Calculated properties

compound	symmetry	system	theory	remark	result
MgPbO2	P4mm	at 3 GPa	SevenNet-0 (machine-learned potential)	-	mean atomic volume 16.4 Å³ per atom
SnAl6	C2/m	-	DFT-PBE	doubtful: it includes the strain energy of another functional's geometry	ΔEf 0.09 eV per atom
HfGe2SiO8	Pmmm	-	DFT-r2SCAN	-	ΔEf -2.40 eV per atom
GeSi3O8	Immm	+1.5% biaxial strain in the (010) plane	DFT-PBEsol	-	lattice constant a 5.545 Å; cell parameter along the b axis 5.962 Å; lattice parameter c 6.130 Å; calculated density 4.669 g cm⁻³; mean nearest-neighbor separation 1.794 Å; shortest Si nearest-neighbour distance 1.770 Å
VReSe4	P-6m2	-	DFT (LDA)	doubtful: it includes the strain energy of another functional's geometry	ΔEf -0.46 eV per atom
CsIF2	R-3m	-	DFT-r2SCAN	doubtful: it includes the strain energy of another functional's geometry	ΔEf -2.03 eV per atom
antifluorite Rh2P	-	-	LDA (VWN)	-	D(E) averaged from about 0.2 eV below to about 0.2 eV above EF 0.317 states/eV per atom; mean Fermi speed 8.612 10⁵ m/s
Mg2HfTiO6	P4/mmm	-	PBEsol+U	-	conduction-band effective mass 0.27 mₑ
AsAlN2	P3m1	-	DFT-PBE	doubtful: the cell is unstable against strain in DFT	C11 244.8 GPa; C12 107.5 GPa; C13 11.85 GPa; C33 22.15 GPa; C44 -11.09 GPa
FeSbS2Se2	P-6m2	-	rVV10	not the ground state	D(E) averaged from about 0.2 eV below to about 0.2 eV above EF 0.565 states/eV per atom; spin polarization around the Fermi energy -30.73 %; maximum local spin moment 1.977 μB
Au3CuNi2Sn2	Amm2	-3.6% uniaxial strain along [100]	DFT-PBEsol	-	mean atomic volume 16.3 Å³ per atom
Pb3ZrNb2O9	P4/mmm	+2% biaxial strain in the (001) plane, other dimensions held	DFT-r2SCAN	doubtful	energy relative to the unstrained structure 13.65 meV atom⁻¹
RuCoNiSi6	Imm2	-	PET-OMat-S (machine-learned potential)	without LO-TO splitting	highest phonon wavenumber at q = 0 (without LO–TO splitting) 362 cm-1
Mn3TlTe3	P63/m	-	SevenNet-l3i5 (machine-learned potential)	-	G_Hill 11.10 GPa; polycrystalline Young's modulus (Hill) 29.69 GPa; C11 43.23 GPa; C12 30.83 GPa; C13 12.79 GPa; C33 75.41 GPa
CdHgSe2	P-4m2	-1.5% biaxial strain in the (001) plane	DFT (LDA)	-	computed bandgap 0.00 eV
α-quartz SiO2	-	+2% biaxial strain in the (0001) plane, other dimensions held	WC	-	energy relative to the unstrained structure 2.197 meV atom⁻¹; average in-plane normal stress (+ tensile, − compressive) 1.382 GPa